Computed values

Calculations on an O atom (bonded to 2 In and 1 Ga; 3.50 Å from the defect) at interstitial H (charge -1; as a hydroxyl; nearest metals Ga at 2.4 Å, Ga at 2.4 Å, Zn at 2.6 Å, Zn at 3.1 Å and Zn at 3.1 Å) in amorphous InGaZnO4 (a-InGaZnO4) with r²SCAN (remark: such values missed their lab check; a learned potential made the glass; metals trap two of the electrons, and in HSE06 such forms are almost never as stable as charge +1; includes a lasting rearrangement of the glass) yield an electric quadrupole coupling constant C_Q of the O-17 nucleus of 5.05 MHz and a quadrupole asymmetry parameter η of 0.36.